DFT results

compound & space group & theory & lattice vibrational free energy at 50 K [meV atom⁻¹] & lattice vibrational free energy at 100 K [meV atom⁻¹] & lattice vibrational free energy at 200 K [meV atom⁻¹] & lattice vibrational free energy at 298 K [meV atom⁻¹] & lattice vibrational free energy at 600 K [meV atom⁻¹] & lattice vibrational free energy at 1000 K [meV atom⁻¹] \\
\hline
CsAsF4 & P2_1, no. 4 & r²SCAN & 40 & 34 & 11 & -21 & -161 & -403 \\
Ru(TeO3)2 & P2_1/c, no. 14 & r²SCAN & 66 & 64 & 53 & 34 & -59 & -238 \\
AgCu2AsTe4 & I-42m & r²SCAN+rVV10 & 20 & 13 & -15 & -55 & -221 & -501 \\
Er3Al2 & P4_2/mnm, no. 136 & r²SCAN & 25 & 19 & -5 & -41 & -193 & -455 \\
C40 NbSi2 & P6_222, no. 180 & r²SCAN & 51 & 50 & 41 & 23 & -70 & -253 \\
Na2Zn2O3 & P4_32_12, no. 96 & r²SCAN & 51 & 49 & 37 & 16 & -87 & -281 \\
ScCuSi & P-62m, no. 189 & r²SCAN & 41 & 39 & 26 & 3 & -108 & -314 \\
Co2MnS4 & Fd-3m & r²SCAN & 50 & 48 & 38 & 19 & -79 & -266 \\
MgNi2O3 & P-3m1, no. 164 & r²SCAN+U & 65 & 65 & 58 & 45 & -34 & -194 \\
Fr2AgCmCl6 & Fm-3m & r²SCAN+rVV10 & 17 & 7 & -26 & -71 & -253 & -555 \\
epsilon-InSe & - & r²SCAN+rVV10 & 23 & 17 & -9 & -46 & -204 & -473 \\
MgCd3O4 & Cmmm & r²SCAN & 47 & 45 & 32 & 11 & -96 & -295 \\
Cs3Fe2F9 & P6_3/mmc, no. 194 & r²SCAN+U & 40 & 36 & 16 & -13 & -142 & -371 \\
Ag2CuPTe4 & I-4 & r²SCAN+rVV10 & 21 & 13 & -16 & -57 & -226 & -510 \\
Cs2RuO4 & Pnma, no. 62 & r²SCAN & 45 & 38 & 14 & -19 & -161 & -406 \\
Ni3Sn4 & R-3m, no. 166 & r²SCAN & 26 & 22 & 1 & -32 & -175 & -425 \\
Hf5CuSb3 & P6_3/mcm, no. 193 & r²SCAN & 23 & 18 & -5 & -40 & -191 & -452 \\
NaFe2(HPO4)(PO4) & P-1, no. 2 & r²SCAN+U & 99 & 97 & 87 & 71 & -10 & -167 \\
RbFeSe2 & C2/c, no. 15 & r²SCAN+rVV10 & 24 & 17 & -10 & -48 & -208 & -479 \\
Cu2SiSe3 & Cmc2_1, no. 36 & r²SCAN & 32 & 28 & 7 & -24 & -161 & -402 \\
Ba4Te3S & Pmmm & r²SCAN+rVV10 & 15 & 7 & -25 & -69 & -249 & -548 \\
SrCuSeF & P4/nmm, no. 129 & r²SCAN & 28 & 23 & 0.0 & -33 & -178 & -430 \\
Ba2NbWN5 & Cmc21 & r²SCAN & 62 & 60 & 47 & 25 & -75 & -265 \\
Lu3Au3Sb4 & I-43d, no. 220 & r²SCAN & 17 & 10 & -20 & -62 & -235 & -524 \\
CaLaGa3S7 & P2_1, no. 4 & r²SCAN & 38 & 34 & 17 & -11 & -136 & -362 \\
PrMn2Si2 & I4/mmm & r²SCAN & 38 & 36 & 21 & -4 & -123 & -339 \\
MgIn2HfO6 & R3, no. 146 & r²SCAN & 63 & 62 & 53 & 36 & -51 & -223 \\
ScZr3F15 & R-3c & r²SCAN & 56 & 54 & 44 & 26 & -68 & -249 \\
half-Heusler ScPdSb & F-43m, no. 216 & r²SCAN & 29 & 25 & 6 & -24 & -160 & -400 \\
CrO(OH) & Pmn21 & r²SCAN+U & 135 & 135 & 131 & 123 & 72 & -43 \\
KNdS2 & R-3m, no. 166 & r²SCAN+rVV10 & 30 & 26 & 7 & -22 & -157 & -395 \\
C2H3N3S & P2_1/c, no. 14 & r²SCAN+rVV10 & 185 & 183 & 176 & 165 & 110 & -4 \\